Computed values

r²SCAN+rVV10 predicts that C18H14O in P-1 has a C–H nearest-neighbor distance of 1.08 angstrom, a C–O nearest-neighbor distance of 1.22 angstrom and a nearest-neighbour C–C distance of 1.34 angstrom.

r2SCAN meta-GGA predicts that Ca₉Mn₂N₈ in No. 8 has a Mn–N nearest-neighbor distance of 1.64 angstrom and a Ca–N nearest-neighbor distance of 2.29 angstrom.

r2SCAN meta-GGA gives ScMg₂Sn in No. 123 a nearest-neighbour Mg–Mg distance of 3.08 angstrom and a Sc–Sn nearest-neighbor distance of 3.08 angstrom.

r2SCAN meta-GGA gives TiRu₅Ga₄ in No. 123 a Ru–Ga nearest-neighbor distance of 2.60 angstrom and a Ti–Ru nearest-neighbor distance of 2.62 angstrom.

r2SCAN meta-GGA predicts that Zr₂Co₂Ir in No. 71 has a nearest-neighbour Co–Co distance of 2.22 angstrom, a Co–Ir nearest-neighbor distance of 2.52 angstrom and a Zr–Co nearest-neighbor distance of 2.57 angstrom.

r²SCAN+U predicts that PbCoPaO₅ in No. 15 has a Co–O nearest-neighbor distance of 1.86 angstrom, a Pa–O nearest-neighbor distance of 2.15 angstrom and a Pb–O nearest-neighbor distance of 2.47 angstrom.

r2SCAN meta-GGA predicts that CaMoRuP₂ in No. 119 has a Mo–P nearest-neighbor distance of 2.37 angstrom, a Ru–P nearest-neighbor distance of 2.37 angstrom and a Ca–Mo nearest-neighbor distance of 3.20 angstrom.

r2SCAN meta-GGA gives La₃Pa₂UN₆ in No. 12 a Pa–N nearest-neighbor distance of 2.38 angstrom, a U–N nearest-neighbor distance of 2.38 angstrom and a La–N nearest-neighbor distance of 2.74 angstrom.

r2SCAN meta-GGA predicts that Ca₃Y₂Pt₄ in No. 14 has a nearest-neighbour Pt–Pt distance of 2.74 angstrom, a Ca–Pt nearest-neighbor distance of 2.86 angstrom and an Y–Pt nearest-neighbor distance of 2.91 angstrom.

r2SCAN meta-GGA predicts that Mg₂Ni₅AlB₂ in No. 127 has a Ni–B nearest-neighbor distance of 2.03 angstrom, a Mg–B nearest-neighbor distance of 2.48 angstrom and a Ni–Al nearest-neighbor distance of 2.49 angstrom.

r2SCAN meta-GGA predicts that MgTi₅N₆ in No. 12 has a Ti–N nearest-neighbor distance of 2.10 angstrom and a Mg–N nearest-neighbor distance of 2.12 angstrom.

r2SCAN meta-GGA predicts that Pt₃Ag₄ in No. 12 has a nearest-neighbour Pt–Pt distance of 2.73 angstrom and a nearest-neighbour Ag–Ag distance of 2.80 angstrom.

r²SCAN+U gives NiMn(SeO₄)₂ in No. 164 a Se–O nearest-neighbor distance of 1.61 angstrom, a Ni–O nearest-neighbor distance of 2.05 angstrom and a Mn–O nearest-neighbor distance of 2.29 angstrom.

r2SCAN meta-GGA predicts that CuAu₂Sn₄ in No. 12 has a Cu–Au nearest-neighbor distance of 2.61 angstrom, an Au–Sn nearest-neighbor distance of 2.77 angstrom and a Cu–Sn nearest-neighbor distance of 2.81 angstrom.

r²SCAN+rVV10 predicts that DySbI₆ in No. 5 has a Dy–I nearest-neighbor distance of 3.02 angstrom and a Sb–I nearest-neighbor distance of 3.02 angstrom.

r2SCAN meta-GGA gives Ba₃CaTe₂O₉ in No. 164 a Te–O nearest-neighbor distance of 1.95 angstrom, a Ca–O nearest-neighbor distance of 2.28 angstrom and a Ba–O nearest-neighbor distance of 2.97 angstrom.

r2SCAN meta-GGA gives Sr4Zn3Ga in Pmm2 a Zn–Ga nearest-neighbor distance of 2.52 angstrom, a nearest-neighbour Zn–Zn distance of 2.53 angstrom, a Sr–Zn nearest-neighbor distance of 3.25 angstrom and a Sr–Ga nearest-neighbor distance of 3.27 angstrom.

r²SCAN+rVV10 predicts that AlSnS₂ in No. 15 has an Al–S nearest-neighbor distance of 2.22 angstrom and a Sn–S nearest-neighbor distance of 2.62 angstrom.

r²SCAN+rVV10 gives C16H6Cl14Si2 in P-1 a C–H nearest-neighbor distance of 1.08 angstrom, a nearest-neighbour C–C distance of 1.38 angstrom, a C–Cl nearest-neighbor distance of 1.71 angstrom, a Si–C nearest-neighbor distance of 1.85 angstrom and a Si–Cl nearest-neighbor distance of 2.03 angstrom.

r²SCAN+U predicts that MgCo₂V₂O₈ in No. 12 has a V–O nearest-neighbor distance of 1.70 angstrom, a Mg–O nearest-neighbor distance of 2.04 angstrom and a Co–O nearest-neighbor distance of 2.06 angstrom.

r2SCAN meta-GGA predicts that ScTiPt₂ in No. 51 has a Ti–Pt nearest-neighbor distance of 2.71 angstrom and a Sc–Pt nearest-neighbor distance of 2.80 angstrom.

r2SCAN meta-GGA gives Rh(Se₂O₅)(SeO₄) in No. 9 a Se–O nearest-neighbor distance of 1.61 angstrom and a Rh–O nearest-neighbor distance of 1.94 angstrom.

r2SCAN meta-GGA predicts that Y12SnSi4S28 in P1 has a Si–S nearest-neighbor distance of 2.10 angstrom, a Sn–S nearest-neighbor distance of 2.51 angstrom and an Y–S nearest-neighbor distance of 2.68 angstrom.

r2SCAN meta-GGA predicts that PbCdZnO₄ in No. 74 has a Zn–O nearest-neighbor distance of 1.99 angstrom, a Pb–O nearest-neighbor distance of 2.14 angstrom and a Cd–O nearest-neighbor distance of 2.28 angstrom.

r²SCAN+rVV10 predicts that Ag₂ZnI₃Br in No. 31 has a Zn–Br nearest-neighbor distance of 2.42 angstrom, a Zn–I nearest-neighbor distance of 2.61 angstrom and an Ag–Br nearest-neighbor distance of 2.74 angstrom.

r2SCAN meta-GGA predicts that Ta8Nb in I4/mmm has a nearest-neighbour Ta–Ta distance of 2.85 angstrom and a Ta–Nb nearest-neighbor distance of 2.86 angstrom.

r²SCAN+rVV10 predicts that Ag₂ZnAuCl₆ in No. 1 has a Zn–Cl nearest-neighbor distance of 2.24 angstrom, an Au–Cl nearest-neighbor distance of 2.41 angstrom and an Ag–Cl nearest-neighbor distance of 2.50 angstrom.

r2SCAN meta-GGA gives Rb2TbGaSi4O12 in C2/c a Si–O nearest-neighbor distance of 1.60 angstrom, a Ga–O nearest-neighbor distance of 1.81 angstrom, a Tb–O nearest-neighbor distance of 2.24 angstrom and a Rb–O nearest-neighbor distance of 2.84 angstrom.

r²SCAN+rVV10 gives Sr₃PdAs₂ in No. 62 a Pd–As nearest-neighbor distance of 2.65 angstrom and a Sr–Pd nearest-neighbor distance of 3.04 angstrom.

r²SCAN+rVV10 predicts that Y₄SnSb₂ in No. 122 has an Y–Sb nearest-neighbor distance of 3.07 angstrom and an Y–Sn nearest-neighbor distance of 3.07 angstrom.

r²SCAN+rVV10 gives rocksalt gadolinium monoantimonide a Gd–Sb nearest-neighbor distance of 3.12 angstrom.

r2SCAN meta-GGA predicts that RaBr2F8 in I-4 has a Br–F nearest-neighbor distance of 1.88 angstrom and a Ra–F nearest-neighbor distance of 2.74 angstrom.